Simulation summary

HfO2 + 12.5 at.% Yb (cation basis), orthorhombic Pbca, antipolar, with 3.12% of O sites empty to balance the dopant charge (fully relaxed Hf28Yb4O62 supercell, one special quasi-random structure) was studied in HSE06 on r2SCAN+rVV10 geometries (remark: not checked against measurements), where its relative energy with respect to the ferroelectric Pca2_1 phase equals -2.0 meV per formula unit.

a 3-atom Cu cluster on α-cristobalite SiO2(101) with 2.4 OSiMe3 and 2.4 OH per nm² (lowest heaped or upright form) was studied in r2SCAN+rVV10 (remark: may include a change of the surface itself; an atom lies within the surface), where its smallest Cu-Cu separation within the cluster equals 2.26 Å, its shortest interatomic distance to H in the surface equals 1.92 Å, its overall charge state of the cluster from Bader charge analysis equals 0.10 e, its Σm_Hirshfeld over the cluster atoms (spin only) equals 0.7 Bohr magnetons and its metal–support adhesion energy of the whole cluster, with the free cluster held in its adsorbed shape (positive if bound) equals 1.87 eV.

Within HSE06 on r2SCAN geometries, an O atom (neighbours Ga at 1.85 Å (which has 4 O), Ga at 1.90 Å (4 O), In at 2.20 Å (4 O); 2.97 Å from the defect) at an O vacancy (charge +1; the missing O was bonded to 1 In and 3 Zn; nearest metals Zn at 1.9 Å, Zn at 2.0 Å, In at 2.2 Å, Zn at 2.4 Å and Ga at 3.4 Å) in InGaZnO4 with an amorphous structure (remark: a learned potential made the glass; it may ionize in a larger cell; this form is never the stable one in HSE06) is found to have an integrated s spin density within the atom's PAW sphere of 0.013 electrons and a p-electron spin moment of the atom within its PAW sphere of 0.055 electrons.

Within PBEsol, molybdenum disilicide (No. 139) (C11b crystal, one-dimensional strain along the normal to (110), laterally clamped) (remark: not checked against measurements; in r2SCAN an instability sets in before the peak) is found to have a theoretical strength in uniaxial strain, taken at the first true-stress peak of 41.2 GPa and an engineering strain corresponding to the ideal tensile strength of 21 %.

a single Ru adatom on Mo(110) with Ga in a quarter of its top layer was studied in transition-state theory on PBEsol with r2SCAN+rVV10's prefactor (remark: not checked against measurements; the added element's arrangement is assumed), where its surface-diffusion hop rate per path, lowest-barrier direction, 25 °C equals 9.7e-06 s⁻¹, its surface-diffusion hop rate per path, lowest-barrier direction, 100 °C equals 0.028 s⁻¹, its surface-diffusion hop rate per path, lowest-barrier direction, 250 °C equals 240 s⁻¹ and its surface-diffusion hop rate per path, lowest-barrier direction, 400 °C equals 37000 s⁻¹.

Within LC-ωPBE-D3(BJ)/SMD//B3LYP-D4 with no outer waters, the aqueous conversion of [In(C2H7NO)2(H2O)2]³⁺ (distorted octahedral, singlet, ligand bound by 2 alcohol OH and 2 amine N, protonated at coordinated alcohol O ×2) to [In(C2H7NO)2(H2O)4]³⁺ (pentagonal bipyramidal, singlet, ligand bound by 1 alcohol OH and 2 amine N, protonated at alcohol O and coordinated alcohol O) (balanced by liquid water; ligand, in any protonation state: ethanolamine) (remark: not checked against measurements) is found to have a Gibbs energy change under standard-state conditions at 25 °C of 36.8 kJ/mol.

S incorporated on the Si sublattice (S_Si) in 4H-silicon carbide (most favourable atomic arrangement for each defect charge) was studied in DD-r2SCAN (remark: not checked against measurements), where its defect relaxation volume in charge state +2 at E_F = E_VBM equals -3.3 Å³, its Ω_rel for q = +2 with E_F at the conduction-band minimum equals -2.3 Å³, its rate of change of the formation energy with equibiaxial tensile strain in (001), charge +2, Fermi level at the top of the valence band equals 16 meV/% and its rate of change of formation energy with axial tensile strain, stress applied along [100] only, charge +2, electron chemical potential at the valence band maximum equals 6 meV/%.

the aqueous equilibrium [Sn(H2O)6]⁴⁺ + F⁻ ⇌ [SnF(H2O)5]³⁺ + H2O was studied in PBE0-D3(BJ)/SMD//B3LYP-D4 with 12 explicit outer waters (remark: the same calculation in ωB97M-V/SMD missed its lab check; the method's mean absolute error on like measurements is 2.2 log units), where its log stability constant (log₁₀ K) at 25 °C equals 10.4.

an adlayer of CH3O on Ru/Si-terminated CsCl-type RuSi(110) (0.97 nm² cell) was studied in rev-vdW-DF2 (remark: the surface itself rearranges), where its Φ at 9.3 adsorbates per nm² equals 3.47 eV and its average QTAIM (Bader) charge per adsorbate at 9.3 nm⁻² equals -0.79 e.

Within PBEsol, the Cl interstitial (Cl_i) in monoclinic gallium(III) oxide (most stable configuration on the diffusion path) (remark: a rival form or path lies close; not checked against measurements) is found to have a defect relaxation volume in charge state -1 at E_F = E_VBM of 17.9 Å³ and an Ω_rel for q = -1 with E_F at the conduction-band minimum of 10.6 Å³.

An S atom (bonded to 2 O) of intact adsorbed SO2 on bare Si(100) in the p(2×2) buckled-dimer reconstruction (coverage 0.85 × 10¹⁴ cm⁻²) was studied in PBEsol ΔSCF on r2SCAN+rVV10 geometries (remark: its lab check passed, but had no case like this; less sure, as electrons probably drifted into a level that the hole pulls down), where its S 2p3/2 core-level binding energy (CLBE, from the surface's pre-adsorption vacuum level, aligned to one measured peak) equals 169.39 eV.

The reaction [C6H6N]* + Ru(tmm)(CO)3 → [C6H6N]Ru(tmm)(CO)2* + CO (Ru(tmm)(CO)3 = tricarbonyl(trimethylenemethane)ruthenium) at a full inhibitor layer of aniline (bound by aniline → C6H6N* + ½ H2; 4.5 per nm²), less one molecule per cell, on clean TiN(100) surface (1.78 nm² supercell) was studied in rev-vdW-DF2//r2SCAN+rVV10 (remark: not checked against measurements; an unconfirmed saddle), where its energy of the transition state with respect to the separated reactants equals 2.11 eV and its E_a from the adsorbed state equals 2.27 eV.